DFT results

formula, symmetry, system, method, remark, result
YGaSe2(11-20) surface, "R-3m, no. 166", 4.0 Å thick film, HSE06 hybrid DFT, -, surface energy 0.45 J/m2
Ta6WC7, "P-1, no. 2", "neutral vacant carbon site (site 2 of 4), 42-atom supercell", DFT (PBEsol), doubtful: it relaxed to a cell whose proportions differ from the given one's by over 8%, density of states within about 0.4 eV of the Fermi level 0.345 states/eV per atom
Sc2Fe3Cu(10-10) surface, "P63/mmc, no. 194", 4.2 Å thick film, DFT (PBEsol), -, work function 3.32 eV
Ca2BiS(11-20) surface, "R-3m, no. 166", 8.0 Å thick film, r2SCAN+SOC, -, surface energy 0.72 J/m2
MgTiAu4(101) surface, "P4/mmm, no. 123", 12.7 Å thick film, HSE12, -, theoretical band gap 0.00 eV
ZrCu5, "P6/mmm, no. 191", "hafnium-on-zirconium substitution, on 1 of 6 sublattice sites", OFR2, doubtful: it includes the strain energy of another functional's geometry, substitution energy 0.17 eV
LiLuS2, "I41/amd, no. 141", -, HSE06 hybrid DFT, -, formation energy -2.00 eV/atom
InGaAlP3(010) surface, "Cc, no. 9", 11.9 Å thick film, PET-OMat-S+D3(BJ) (machine-learned potential), -, surface energy 1.02 J/m2
Fe3RuGa2, "P1, no. 1", -, PET-OMat-S (machine-learned potential), -, bulk modulus 129 GPa
Pb4SnSSe4(100) surface, "I4/m, no. 87", 4.8 Å thick film, r2SCAN meta-GGA, -, theoretical smallest direct gap 0.449 eV
Pt5Al(010) surface, "Cmmm, no. 65", 17.5 Å thick film, r2SCAN meta-GGA, -, theoretical band gap 0.00 eV
Ba2Al, C2/m, "(010) surface, 9.1 Å film", HSE06 hybrid DFT, -, theoretical band gap 0.00 eV
Mn2Co3Al(100) surface, "Cmmm, no. 65", 7.9 Å thick film, DFT (PBEsol), -, density of states within about 0.2 eV of the Fermi level 0.902 states/eV per atom; spin polarisation near the Fermi level 10.11 %; largest spin moment on one atom 3.063 μB
Ba2HgAsSb, "P-1, no. 2", "neutral vacant arsenic site, 30-atom supercell", HSE06 hybrid DFT, -, theoretical widest gap near the Fermi level 0.826 eV; theoretical gap between filled and empty levels 0.000 eV
La2ScPt3Si4, P-4m2, "neutral Pt-on-Si antisite (site 2 of 3), 30-atom cell, from the pure elements", HSE06 hybrid DFT, doubtful: it includes the strain energy of another functional's geometry, formation energy 1.37 eV
Mg2AuAg, "Fm-3m, no. 225", -, TM, -, density of states within about 0.2 eV of the Fermi level 0.273 states/eV per atom; mean Fermi velocity 12.65 10⁵ m/s
CdSn5Te6, "C2/m, no. 12", "neutral vacant tin site (site 2 of 3), 36-atom simulation cell, with respect to the elemental phases", r2SCAN meta-GGA, -, formation energy 0.63 eV
ordered ZnS0.5Te0.5(11-20) surface, "R3m, no. 160", 8.1 Å thick film, DFT (PBEsol), -, surface energy 0.27 J/m2
ScRh2Pt, "P4/mmm, no. 123", "hafnium-on-scandium substitution, on 1 of 8 sublattice sites", r2SCAN+SOC, -, density of states within about 0.4 eV of the Fermi level 0.805 states/eV per atom
Ag2GeS3(100) surface, "Imm2, no. 44", 7.6 Å thick film, r2SCAN meta-GGA, -, electron affinity 4.39 eV
Y4Ru3Ni(100) surface, "I4/mmm, no. 139", 11.9 Å thick film, HISS, -, theoretical band gap 0.00 eV
CaWO4, C2/c, "Re substituting for W, 1 in 4", DFT (PBEsol), doubtful: the result may have an error that comes from the set-up or the analysis, largest spin moment on one atom 0.396 μB
ZnCdSi2As4, "I-4, no. 82", -, DFT (PBEsol), doubtful, static dielectric constant 15.6
Tl2HgSe2(010) surface, "Pbam, no. 55", 11.4 Å thick film, HISS, -, ionization potential 5.79 eV